Formula  System  Functional  Remark  Energy barrier measured from the adsorbed state [eV]  TS energy vs. separated reactants [eV]  ΔE‡_rev (adsorbed products) [eV]  Overall activation energy, largest rise from any state to a later one, with desorption included [eV]
α-cristobalite SiO2(101) terminated by 4.9 non-geminal single silanol groups per nm²  reaction O-VO(OiPr)2* + H → O-VO(OiPr)* + iPrOH (ligand's removal by a hydrogen atom; following O-H* + VO(OiPr)3 → O-VO(OiPr)2* + iPrOH; the grafted V is bonded to one O of the surface), 1.63 nm² cell  ωB97M-V//r2SCAN+rVV10  not checked against measurements  0.35  0.39  3.27  1.19